Simulation summary

self-supporting (100)-cut sheet of orthorhombic HfO2 (polar space group Pmn2_1, No. 31) made up of 12 layers of cations, indexed on a 3.4 × 5.1 × 3.8 Å cell, bare | r²SCAN+rVV10 (remark: not checked against measurements) | mean cation q_Bader (cation layer 1 from the surface, two-face average): 2.57 e | mean cation q_Bader (cation layer 2 from the surface, two-face average): 2.66 e | mean cation q_Bader (cation layer 3 from the surface, two-face average): 2.65 e | mean cation q_Bader (cation layer 4 from the surface, two-face average): 2.66 e | mean cation q_Bader (cation layer 5 from the surface, two-face average): 2.66 e | mean cation q_Bader (cation layer 6 from the surface, two-face average): 2.66 e
vacuum-separated Hf0.5Zr0.5O2 (001) slab containing 6 cation planes and constructed from the non-centrosymmetric orthorhombic structure (space group Pca2_1), polar axis c, Hf and Zr in alternate planes, with 1 × (3 O replaced by 2 N) on each face per 26 Å² cell, faces named by its polarization as cut | r²SCAN+rVV10 (remark: not checked against measurements; the film left that phase as it relaxed, and what it became depends on the search) | ⟨q_Bader⟩ of cations in cation layer 1 (numbered from the surface that P points to): 2.45 e | ⟨q_Bader⟩ of cations in cation layer 2 (numbered from the surface that P points to): 2.57 e | ⟨q_Bader⟩ of cations in cation layer 3 (numbered from the surface that P points to): 2.66 e | ⟨q_Bader⟩ of cations in cation layer 4 (numbered from the surface that P points to): 2.66 e | ⟨q_Bader⟩ of cations in cation layer 5 (numbered from the surface that P points to): 2.57 e | ⟨q_Bader⟩ of cations in cation layer 6 (numbered from the surface that P points to): 2.45 e